First-principles data

- Li4Ra3As4 (Immm): r2SCAN+rVV10 shifted to the HSE06 gap calculated optical absorption onset relative to E_g 0.94 eV, direct absorption onset at α = 10 μm⁻¹ 2.72 eV, direct absorption coefficient at 589 nm 7.2 per μm, ideal PCE at 0.5 μm absorber thickness (direct transitions only) 13.7 %
- KAgNiCl6 (P312): r2SCAN+U+rVV10 shifted to the HSE06 gap calculated optical absorption onset relative to E_g 0.20 eV, direct absorption onset at α = 10 μm⁻¹ 1.91 eV, direct absorption coefficient at 589 nm 33 per μm, ideal PCE at 0.5 μm absorber thickness (direct transitions only) 23.9 %
- Pb₃Bi₂Te₆ (R3̄m, rhombohedral): r2SCAN+rVV10 shifted to the HSE06 gap calculated optical absorption onset relative to E_g 0.21 eV, direct absorption onset at α = 10 μm⁻¹ 1.55 eV, direct absorption coefficient at 589 nm 90 per μm, ideal PCE at 0.5 μm absorber thickness (direct transitions only) 26.5 %
- Cs₃Hg₂PdF₉ (P3̄m1, trigonal): r2SCAN shifted to the HSE06 gap calculated optical absorption onset relative to E_g 0.51 eV, direct absorption onset at α = 10 μm⁻¹ 3.46 eV, direct absorption coefficient at 589 nm 0.00 per μm, ideal PCE at 0.5 μm absorber thickness (direct transitions only) 3.9 %
- CsBiSnTe3 (P21/m): r2SCAN shifted to the HSE06 gap with spin–orbit coupling calculated optical absorption onset relative to E_g 0.15 eV, direct absorption onset at α = 10 μm⁻¹ 1.38 eV, direct absorption coefficient at 589 nm 28 per μm, ideal PCE at 0.5 μm absorber thickness (direct transitions only) 19.7 %
- Pb₃Sb₂Te₂S₄ (R3̄m, rhombohedral): r2SCAN+rVV10 shifted to the HSE06 gap calculated optical absorption onset relative to E_g 0.55 eV, direct absorption onset at α = 10 μm⁻¹ 1.64 eV, direct absorption coefficient at 589 nm 28 per μm, ideal PCE at 0.5 μm absorber thickness (direct transitions only) 14.5 %
- C20H13BrO5 (P-1): r2SCAN+rVV10 shifted to the HSE06 gap calculated optical absorption onset relative to E_g 0.12 eV, direct absorption onset at α = 10 μm⁻¹ 3.29 eV, direct absorption coefficient at 589 nm 0.00 per μm, ideal PCE at 0.5 μm absorber thickness (direct transitions only) 11.1 %
- anti-K2NiF4-type Ca₄Bi₂O: r2SCAN shifted to the HSE06 gap with spin–orbit coupling calculated optical absorption onset relative to E_g 0.34 eV, direct absorption onset at α = 10 μm⁻¹ 1.96 eV, direct absorption coefficient at 589 nm 13 per μm, ideal PCE at 0.5 μm absorber thickness (direct transitions only) 20.6 %
- Cs₂Pm₂PuS₆ (C2/m, monoclinic): r2SCAN+rVV10 shifted to the HSE06 gap (remark: 4f levels left out) calculated optical absorption onset relative to E_g 0.34 eV, direct absorption onset at α = 10 μm⁻¹ 3.13 eV, direct absorption coefficient at 589 nm 0.00 per μm, ideal PCE at 0.5 μm absorber thickness (direct transitions only) 12.4 %
- NaHgF₄ (C2/m, monoclinic): r2SCAN shifted to the HSE06 gap calculated optical absorption onset relative to E_g 0.19 eV, direct absorption onset at α = 10 μm⁻¹ 2.32 eV, direct absorption coefficient at 589 nm 0.00 per μm, ideal PCE at 0.5 μm absorber thickness (direct transitions only) 6.1 %
- KAsS₃ (P2₁, monoclinic): r2SCAN+rVV10 shifted to the HSE06 gap calculated optical absorption onset relative to E_g 0.07 eV, direct absorption onset at α = 10 μm⁻¹ 3.14 eV, direct absorption coefficient at 589 nm 0.00 per μm, ideal PCE at 0.5 μm absorber thickness (direct transitions only) 7.8 %
- Ba₂Cu₄USe₆ (P2₁/c, monoclinic): r2SCAN shifted to the HSE06 gap calculated optical absorption onset relative to E_g 0.20 eV, direct absorption onset at α = 10 μm⁻¹ 2.88 eV, direct absorption coefficient at 589 nm 0.23 per μm, ideal PCE at 0.5 μm absorber thickness (direct transitions only) 17.6 %